We ran transition-state theory on optB88-vdW//r²SCAN+rVV10 on the reaction Ru(EtCp)(NC4H4) → Ru(NC4H4)* + EtCp* (Ru(EtCp)(NC4H4) = (ethylcyclopentadienyl)(pyrrolyl)ruthenium) on clean Pt(111) surface (1.07 nm² slab cell, gas phase at 10 Pa) (remark: r2SCAN+rVV10 missed its lab check on sticking probabilities; a lower, reacted state exists; crowded by its periodic images; its electronic state is in doubt; with estimated vibrations) and found that its lg(k/s⁻¹) for the reaction starting from the adsorbed state, 250 °C is 4.7.
We ran transition-state theory on r²SCAN+rVV10 on the reaction MoH2(C5H5)* + H2 → MoH3* + CpH on amorphous Si3N4 with 4.3 NH2 and 4.3 NH per nm², carrying the product of N-H* + MoCp2H2 → N-MoH2(C5H5)* + CpH (1.16 nm² slab cell, gas phase at 10 Pa) (remark: not checked against measurements; a lower path may exist; includes a rearrangement of the surface; its edge-sharing tetrahedra may be unusually reactive; one patch of a glass that a learned potential made; the product can fall back, so it assumes a further step that takes 1 s; the slab has a lower form; with estimated vibrations) and found that its log10 of net reaction events per site per second at 150 °C, disregarding competing reactions is -17.1, its log10 of net reaction events per site per second at 250 °C, disregarding competing reactions is -16.1, its log10 of net reaction events per site per second at 350 °C, disregarding competing reactions is -14.8 and its log10 of net reaction events per site per second at 450 °C, disregarding competing reactions is -11.9.
We ran optB88-vdW//r²SCAN+rVV10 on the reaction Ru(tmm)(CO)3 → Ru(CO)3* + tmm* (Ru(tmm)(CO)3 = tricarbonyl(trimethylenemethane)ruthenium) at a full inhibitor layer of butyltrihydroxysilane (bound by Si(nBu)(OH)3 → SiC4H11O3* + ½ H2; 5.4 per nm²), less one molecule per cell, on bare Cu(111) (1.48 nm² cell) (remark: not checked against measurements; a lower path may exist; a surface atom is drawn up, over an unknown barrier; from a constrained structure, not a true saddle; its electronic state is in doubt; the inhibitors move aside, over an unknown barrier; the reference layer relaxed to a lower form) and found that its apparent barrier (transition state vs. separated reactants) is 3.35 eV, its activation energy from the adsorbed state is 3.89 eV and its transition-state energy difference between the inhibited and uninhibited surfaces (inhibited − uninhibited, each at its best site) is 3.46 eV.
We ran r²SCAN+rVV10 on the reaction Si-H* + RuO4 → Si-(RuO4·H)* on Si(100)-(2×1):NH2,H (one pair per dimer, NH2 confined to one side of the dimer row) (1.18 nm² supercell) (remark: this method missed its lab check on barriers; a lower path may exist; a lower, reacted state exists; an electron probably moves on adsorption) and found that its activation energy from the adsorbed state is 0.13 eV.